First-principles data

ωB97M-V//r2SCAN+rVV10 with a CCSD(T) cluster correction run on OH-terminated a-SiO2, 4.1 OH/nm², etch step (*O)2Si(OH)2 + HF(g) → (*O)SiF(OH)2 + *OH (HF breaking the Si-O back bond), Si site with initial Si–O bond lengths of 1.60, 1.63, 1.64 and 1.64 Å, cell area 1.45 nm² (remark: not checked against measurements; one patch of a glass that a learned potential made; one site of one small amorphous model; the surface is metastable, as it has a lower form) finished: reactant adsorption energy before reaction (negative means binding) = -0.68 eV, reaction energy ΔE_r from the isolated reactants to the product = -0.49 eV
HSE06-D3(BJ)//r2SCAN+rVV10 run on Ge(111) terminated with one F per outermost Ge atom, etch step (*Ge)2GeF2 + HCl(g) → (*Ge)GeClF2 + *GeH (HCl breaking the Ge-Ge back bond; once the site has reacted with 1 F2), simulation cell with a 1.25 nm² cross-section parallel to the surface (remark: not checked against measurements; an adsorbed atom starts beneath the surface) finished: reactant adsorption energy before reaction (negative means binding) = -0.20 eV, product energy relative to the isolated reactants, at the most favourable site found = -0.02 eV
rev-vdW-DF2//r2SCAN+rVV10 run on (0001) face of beta-Si3N4 carrying 6.0 NH2 and 6.0 NH groups per square nanometer, etch step (*N)2(*NH)SiCl + HCl(g) → (*N)(*NH)SiCl2 + *NH (HCl breaking the Si-N back bond (to *N)), computational cell spanning 1.50 nm² in the surface plane (remark: not checked against measurements; a proton is already shared or passed in the adsorbed state) finished: E_ads of the reactant (negative if bound) = -1.04 eV
r2SCAN+rVV10 run on hydrogen-passivated Si(100)-2×1 surface with one hydrogen atom on each dimer atom, etch step (*Si)2(*SiH)SiH + HCl(g) → (*Si)2SiHCl + *SiH2 (HCl breaking the Si-Si dimer bond; biaxially strained by +2%), computational cell spanning 1.23 nm² in the surface plane (remark: not checked against measurements) finished: E_ads of the reactant (negative if bound) = -0.20 eV